DFT results

Task: estimate the r²SCAN+rVV10 result for WCl₅ on Ir(111) precovered with 0.25 ML O in fcc sites, (2×2) cell (molecular adsorption, coverage 0.98 nm⁻²) (remark: a bond of the surface opens).
Answer: shortest Cl(adsorbate)-Ir(surface) bond length 2.39 Å, shortest W(adsorbate)-O(surface) bond length 1.76 Å and largest-magnitude change in W-Cl bond length on adsorption (signed) 0.283 Å